r2SCAN+rVV10 gives Sr-Zr co-doped wurtzite AlN with 4.17% Sr and 4.17% Zr on the cation sites (relaxed lattice parameters and positions (zero stress), one Al₄₄Sr₂Zr₂N₄₈ SQS, no configurational averaging) a mean atomic charge of Al from Bader analysis of 2.50 e, a mean atomic charge of Sr from Bader analysis of 1.40 e, a mean atomic charge of Zr from Bader analysis of 2.31 e and a mean atomic charge of N from Bader analysis of -2.44 e.
r2SCAN predicts that L21 AlCu₂Sc (remark: not checked against measurements) has a spin-summed Fermi surface area of 24.7 Å⁻², a Fermi velocity averaged over the Fermi surface of 6.72 ×10⁵ m/s and a density of states at the Fermi level of 0.366 states/(eV atom).
r2SCAN-D4//ωB97X-D3(BJ) gives the gas-phase dissociation Me2S → CH3SCH2 + H (parent molecule: dimethyl sulfide) (remark: not checked against measurements) a bond strength (BDE, 0 K) of 3.74 eV.
r2SCAN predicts that a Zn atom (bonded to 4 O; 3.59 Å from the defect) at an O vacancy (charge +2; the missing O was bonded to 3 In; nearest metals In at 2.3 Å, In at 2.5 Å, In at 2.7 Å, In at 3.2 Å and Ga at 3.5 Å) in a-InGaZnO₄ cooled at a rate of 270 × 10¹² K/s (remark: such values missed their lab check; a learned potential made the glass) has a ⁶⁷Zn quadrupolar coupling constant C_Q of 24.2 MHz and a quadrupole asymmetry parameter η of 0.43.
rev-vdW-DF2 gives CHOH on Si-terminated hexagonal MoSi₂(101̄1) a shortest interfacial C–Si bond, adsorbate C to surface Si of 1.95 Å, a d_C–H of the adsorbed species of 1.10 Å, a d_C–O of the adsorbed species of 1.39 Å and a d_O–H of the adsorbed species of 0.98 Å.
HSE06 on r2SCAN+rVV10 geometries predicts that polar orthorhombic (Pca21) Hf₀.₅Zr₀.₅O₂ (lattice-matched to the polar phase's (111) plane under +1% biaxial strain, own minimum-energy orientation, cation disorder from a single Hf₁₆Zr₁₆O₆₄ SQS) (remark: not checked against measurements) has a HOMO offset relative to the polar Pca2_1 film, with levels aligned at the anions of 0.00 eV and a CBM position referenced to the CBM of the polar Pca21 film, using anion alignment of 0.00 eV.
transition-state theory on r2SCAN+rVV10 gives the reaction [C4H10O3P]H* + RuCp2 → [C4H10O3P]Ru(C5H5)* + CpH (RuCp2 = bis(cyclopentadienyl)ruthenium) at a full inhibitor layer of butylphosphonic acid (bound by BuPO3H2 → PC4H10O3* + ½ H2; 5.7 per nm²) on bare Ru(0001) slab (in-plane cell area 1.57 nm², pressure of the gas 10 Pa) (remark: not checked against measurements; from a constrained structure, not a true saddle; the reference layer relaxed to a lower form; with estimated vibrations) a log10 of the frequency factor for reaction of the adsorbed molecule in s⁻¹ at 250 °C of 12.1 and a log10 of the first-order rate constant for reaction of the adsorbed species, in s⁻¹, at 250 °C of -62.5.
harmonic transition-state theory on RPBE//rev-vdW-DF2 gives the reaction hfac* + HCOOH* → Hhfac* + HCOO* on Ir(211) (Hhfac: hexafluoroacetylacetone (enol), hfac: hexafluoroacetylacetonate) a log10 of the forward rate coefficient in s⁻¹ per surface site at 200 °C, for unit coverages of the reactants of 6.5, a log10 of the forward rate coefficient in s⁻¹ per surface site at 300 °C, for unit coverages of the reactants of 7.4, a log10 of the forward rate coefficient in s⁻¹ per surface site at 400 °C, for unit coverages of the reactants of 8.1 and a common logarithm of the rate constant of the back reaction in s⁻¹ per site, at 300 °C and unit coverages of 3.6.
HSE06 predicts that the As(Si)–C(Si) pair in alpha-quartz O₂Si (charge 0, spin 1/2, about C1 symmetry, nucleus: O with 1 Si at 1.62 Å and 1 As at 1.73 Å, 1.73 Å from the atom with the most spin, the higher in isotropic coupling's size of 2 such) (remark: this charge is never the stable one) has a net p-electron spin within the atom's projector augmented-wave sphere of 0.037 electrons.
r2SCAN+rVV10 predicts that a free-standing (101) film of 5 cation layers cut from tetragonal (P42/nmc) HfO2 (indexed on a 3.6 × 3.6 × 5.2 Å cell, with 1 HF taken up on each face per 45 Å² cell) (remark: not checked against measurements) has a mean cation–fluorine bond length for 1-fold coordinated surface fluorine of 1.94 Å, a mean QTAIM charge of surface fluorine bonded to 1 cation of -0.72 e, an average bond length of 3-fold coordinated surface O of 2.15 Å, an average q_Bader of surface O bound to 3 cations of -1.33 e, an average bond length of 4-fold coordinated surface O of 2.18 Å and an average q_Bader of surface O bound to 4 cations of -1.32 e.
rev-vdW-DF2 predicts that CH₃NCH adsorbed on the Si-terminated TaSi₂(101̄2) surface (remark: this method missed its lab check) has a ΔEf (vs. CH₄(g), NH₃(g), H₂(g)) of 1.57 eV.
r2SCAN+rVV10 + spin-orbit coupling predicts that the cross-layer N_SeV_Se complex in suspended monolayer 2H-WSe₂ (remark: such values missed their lab check) has a (+/0) CTL above the VBM of 0.23 eV, a (+/0) CTL below the CBM of 1.18 eV, a CTL (+1/0) w.r.t. vacuum of -4.86 eV, a (0/−) CTL above the VBM of 1.17 eV, a (0/−) CTL below the CBM of 0.24 eV and a CTL (0/-1) w.r.t. vacuum of -3.92 eV.